Task: estimate the r²SCAN+rVV10 result for triclinic HfZr₃O₈ (P1).
Answer: shear modulus 112 GPa and elastic modulus 287 GPa

Task: estimate the Boltzmann equation in r²SCAN result for Cu2CdSnTeSe3 (Cm) (remark: without scattering by electrons).
Answer: r2SCAN Boltzmann-transport lattice thermal conductivity anisotropy (highest/lowest direction) at 300 K 1.14, lowest principal lattice thermal conductivity at 300 K from the phonon Boltzmann equation with r2SCAN force constants 3.86 W m-1 K-1 and r2SCAN direction-averaged lattice thermal conductivity κL at 300 K 4.19 W m-1 K-1

Task: estimate the the Bethe-Salpeter equation for an X-ray absorption spectrum (on r²SCAN's bands) result for monoclinic SiC₂N₆H₁₂F₆ (C2/m) (remark: at one of F's 2 sites).
Answer: BSE absorption cross-section at the first F K-edge peak 1.68 Mb

Q: What does r2SCAN give for orthorhombic Y₃HfAs₄ (Cmmm)?
A: The shear modulus is 65 GPa and the elastic modulus is 158 GPa.

Q: What does HSE06 give for orthorhombic AlSiCN (Pca2₁)?
A: The magnetization M is 0.00 μB per atom.

Q: What does PBEsol give for the rhombohedral Y₂Ni₃Ir(101̄1) surface (R3̄m) (without spin polarization)?
A: The WF is 3.19 eV.

Task: estimate the a thermal average over PBEsol's bands (fitted to HSE06's) result for rhombohedral Cs₃AgSe₂ (R3̄c).
Answer: electron effective mass for conductivity calculations 0.38 m0

Task: estimate the r2SCAN result for cubic CaCu₄In (F4̄3m).
Answer: magnetization M 0.00 μB per atom